DFT results

[r2SCAN+rVV10] CsAc2CuTeSe3 (Cmcm): bulk modulus = 37 GPa